Task: estimate the DFT (PBEsol) result for vacancy-compensated Tb-doped Pca2₁ ZrO2, Tb on 12.5% of cation sites and vacancies on 3.12% of O sites (cell and ions relaxed to zero stress, single Zr28Tb4O62 SQS cell, single-domain state, 1 along the long axis, 3 along P measured from the fluorite phase) (remark: not checked against measurements; a more distorted form of the stress-free polar phase is lower).
Answer: elastic constant C11 326 GPa, elastic constant C22 349 GPa, elastic constant C33 361 GPa, elastic constant C23 131 GPa, elastic constant C13 119 GPa and elastic constant C12 140 GPa

Task: estimate the r2SCAN+rVV10 result for C2H5SH(ads) on clean Au(111) (molecular adsorption, coverage 0.86 nm⁻²) (remark: the real surface's reconstruction is left out).
Answer: shortest bond from adsorbate S to surface Au 2.55 Å and largest change in S-C bond length on adsorption 0.011 Å

Q: What does ωB97X-D3(BJ) give for the gas-phase protonolysis TS for In(CH3)3 + H2O2 → In(CH3)2(OOH) + CH4 (on the singlet potential energy surface)?
A: The In-C distance (breaking bond) is 2.40 Å, the In-C Mayer bond order (breaking bond) is 0.56, the H-O distance (breaking bond) is 1.21 Å, the H-O Mayer bond order (breaking bond) is 0.47, the In-O distance (forming bond) is 2.28 Å and the In-O Mayer bond order (forming bond) is 0.35.

Q: What does PBEsol on r2SCAN geometries give for the recoil ejection of H from the surface of GaAs(100)-(2×2), ending in As dimers with one H each (T = 0 K, cell area A = 1.28 nm², outward recoil ⊥ surface, outermost H bound to 1 surface As) (remark: not checked against measurements)?
A: The frozen-atom removal energy (to take neutral H far away with every atom frozen) is 3.13 eV.

Q: What does HSE06 hybrid DFT give for near-interface N_Si in the SiO2/Si(001) system (1.5 Å into Si from interface 2, site bonded to 2 O and 2 Si) (remark: one site in one model)?
A: The net spin moment (charge state -3) is 0.00 μB, the length of the N atom's shortest bond, to Si (charge state -3) is 1.627 Å and the intrinsic atomic orbital (IAO) charge of the N atom (charge state -3) is -1.10 e.

Q: What does r2SCAN meta-GGA give for a Zn atom (bonded to 4 O; 3.47 Å from the defect) at an O vacancy (charge 0; the missing O was bonded to 2 In and 1 Zn; nearest metals Zn at 1.2 Å, In at 1.9 Å, In at 2.1 Å, Zn at 3.2 Å and Zn at 3.4 Å) in amorphous In-Zn oxide (In:Zn = 1:3) (remark: such values missed their lab check; a learned potential made the glass)?
A: The quadrupole coupling C_Q of ⁶⁷Zn is 15.6 MHz and the field-gradient asymmetry η is 0.53.

Task: estimate the HSE06 + one-dimensional multiphonon theory result for interstitial In in zinc-blende InP (F-43m) (net spin 1 μB at charge +2 and 0 μB at charge +1) (remark: other routes probably dominate; such values missed their lab check badly, and real capture can be far faster).
Answer: direct multiphonon capture cross-section at 300 K (electron capture at charge +2) 4.6e-16 cm², direct multiphonon capture cross-section at 150 K (electron capture at charge +2) 1.4e-16 cm², direct multiphonon capture cross-section at 450 K (electron capture at charge +2) 1.1e-15 cm², direct multiphonon capture coefficient at 300 K (electron capture at charge +2) 1.9e-08 cm³/s, activation energy of the capture cross-section near 300 K (electron capture at charge +2) 0.06 eV and direct multiphonon capture cross-section at 300 K (hole capture at charge +1) 4.4e-24 cm²

Q: What does HSE06 on r2SCAN geometries give for an O atom (bonded to 3 In and 1 Ga; 3.25 Å from the defect) at an O vacancy (charge 0; the missing O was bonded to 2 In and 2 Ga; nearest metals Ga at 1.3 Å, In at 1.9 Å, In at 2.2 Å, Ga at 2.6 Å and Ga at 3.6 Å) in amorphous In-Ga-O with In:Ga = 1:1 (remark: such values missed their lab check; a learned potential made the glass; the sign means little, as η is near 1)?
A: The quadrupole coupling C_Q of ¹⁷O is 2.58 MHz.

Q: What does DFT (PBEsol) give for wurtzite ZnO with Cd on 8.33% of the cation sites ((0001) film at +1% biaxial strain, one quasi-random Zn44Cd4O48 cell) (remark: not checked against measurements; the gap is narrow, which makes responses unsure)?
A: The longitudinal sound speed along c at open circuit is 5.94 km/s.

Q: What does RPBE at r2SCAN's lattice give for B on Be's site next to B on Be's site in wurtzite BeO (P63mc) (charge 0, C1 symmetry)?
A: The bond length B-O (the shortest at the defect) is 1.413 Å and the mean distance from B to 2 O neighbours (for the defect's B with the longer distance to its nearest O) is 1.514 Å.

Q: What does HSE06-D3(BJ)//r2SCAN+rVV10 give for the ligand transfer O* + COCl2 → O-COCl* + Cl*, which hands Cl to a top Ti atom (originally bonded to 5 O) on pristine rutile TiO2(110) (1.15 nm^2 surface supercell) (remark: not checked against measurements; sensitive to the slab's thickness)?
A: The activation barrier (from the adsorbed state) is 0.65 eV, the transition-state energy (relative to the separated reactants) is -0.25 eV, the reverse barrier is 2.16 eV and the overall barrier (largest rise from any state to a later one) is 0.65 eV.

Task: estimate the PBEsol ΔSCF on r2SCAN+rVV10 geometries result for a C atom (bonded to O and Co) of intact adsorbed Co(CO)3(NO) on Ru(0001) (clean surface) (coverage 0.99 × 10¹⁴ cm⁻²) (remark: not checked against measurements; partly dissociated, with a bond stretched by over 18%).
Answer: core-level C 1s binding-energy shift (relative to C bonded to O and Co in gaseous Co(CO)3(NO), after adding the adsorbate-free surface's work function) -2.81 eV